compound, space group, case, lab value, theory, remark, result
InGaSSe, R3m, -, -, PBE+D3(BJ), -, formation energy -0.54 eV/atom
TeO2, P212121, -, TeO2 (P41212): formation enthalpy = -77.3 kcal/mol (298 K), GGA-PBEsol, -, formation energy -1.11 eV/atom
β-tin-type InSb, I-4m2, +0.5% biaxial strain in the (001) plane, -, GGA-PBEsol, -, "density of states within about 0.2 eV of the Fermi level 0.408 states/eV per atom; mean Fermi velocity 12.11 10⁵ m/s; energy relative to the unstrained cell 0.509 meV/atom; mean in-plane stress, positive in tension 0.535 GPa"
NaBiNb2O6, Fm-3m, -, -, SevenNet-l3i5 (machine-learned potential), -, bulk modulus 167 GPa
Hf2SeSCl4, P4/mmm, -, -, HSE06@PBE, -, theoretical band gap 1.99 eV
Pb3HfTi2Se9, Cmmm, -, -, GGA-PBEsol, -, volume 25.9 Å³/atom
CaGe6N8, Imm2, -, -, PET-MAD-S 1.6 (machine-learned potential), -, formation energy -0.32 eV/atom
Bi6Te5Se, P3m1, -1% biaxial strain in the (0001) plane, -, HSE06@PBE, "doubtful: the step to a band edge, which was taken from another method's bands, may not hold here", theoretical smallest direct gap 0.152 eV
YInAlN3, P3m1, -, -, PET-OMat-S (machine-learned potential), -, shear modulus (Hill average) 80.89 GPa; Young's modulus (Hill average) 209.6 GPa; elastic constant C11 290.9 GPa; elastic constant C12 136.9 GPa; elastic constant C13 80.88 GPa; elastic constant C33 356.7 GPa
InTe, P63/mmc, -, -, PBEsol+D3(BJ), -, elastic constant C44 12.98 GPa; Poisson's ratio (Hill average) 0.272
CaPbSe2, R-3m, -, -, MACE-MPA-0 (machine-learned potential), without LO-TO splitting, highest zone-center phonon 183 cm-1
CoAg2Cu, Pmm2, at 9 GPa, -, SevenNet-0 (machine-learned potential), -, volume 14.0 Å³/atom